| Compound | Symmetry | Functional | Debye temperature derived from elastic moduli [K] |
|---|---|---|---|
| Yb4H4BrCl3 | I4mm, No. 107 | r2SCAN meta-GGA | 217.8 |